DFT results

Al2Pt in No. 225, fluorite structure, (001)[100] shear, other stress components relaxed; DFT (r2SCAN) (remark: past the first instability in r2SCAN); shear-induced dilatation at 8.8% shear strain -0.2 %
MoP in No. 187, WC-type, uniaxial tension along [0001], other stress components relaxed; DFT (r2SCAN) (remark: past the first instability in r2SCAN); volume change at 17.5% tensile strain 4.0 %; volume change at 20% tensile strain 4.3 %; volume change at 22.5% tensile strain 4.4 %; volume change at 25% tensile strain 4.5 %; volume change at 27.5% tensile strain 5.1 %; volume change at 30% tensile strain 5.6 %
Ge in No. 227, ordered Se-for-Ge substitution (1 per 16 Ge sites), F-43m Ge15Se cell, zero net charge, [111] tensile loading, transverse and shear stresses relaxed; DFT (r2SCAN); volume change at 15% tensile strain 9.7 %; volume change at 16.2% tensile strain 10.7 %; volume change at 17.5% tensile strain 11.7 %; volume change at 20% tensile strain 13.8 %; volume change at 22.5% tensile strain 16.1 %
Fe in No. 229, shear plane (110), shear direction [001], remaining stresses zero; DFT (PBEsol); shear-induced dilatation at 21% shear strain 3.5 %
Al3Zr in No. 139, D0₂₃ structure, (001)[110] shear, all other stresses relaxed; DFT (r2SCAN); shear-induced dilatation at 19.2% shear strain 3.2 %; shear-induced dilatation at 21% shear strain 3.8 %; shear-induced dilatation at 24.5% shear strain 5.1 %
InN in No. 186, wurtzite-type, stretched along [0001] with transverse and shear stresses relaxed to zero; DFT (r2SCAN); volume change at 1% tensile strain 0.5 %; volume change at 2.5% tensile strain 1.2 %; volume change at 5% tensile strain 2.5 %; volume change at 7.5% tensile strain 3.9 %; volume change at 10% tensile strain 5.5 %; volume change at 12.5% tensile strain 7.3 %
HfO2 in No. 29, polar o-phase (b < c < a setting), (110)[001] shear, remaining stresses relaxed; DFT (r2SCAN); shear-induced dilatation at 1.4% shear strain 0.0 %; shear-induced dilatation at 3.5% shear strain 0.1 %; shear-induced dilatation at 5.2% shear strain 0.2 %; shear-induced dilatation at 6.1% shear strain 0.3 %; shear-induced dilatation at 7% shear strain 0.4 %; shear-induced dilatation at 8.8% shear strain 0.9 %
CoSi2 in Fm-3m, fluorite-type structure, in shear on (111) along [1-10], other stresses relaxed; DFT (r2SCAN); shear-induced dilatation at 1.4% shear strain 0.0 %; shear-induced dilatation at 3.5% shear strain 0.0 %; shear-induced dilatation at 7% shear strain 0.1 %; shear-induced dilatation at 10.5% shear strain 0.2 %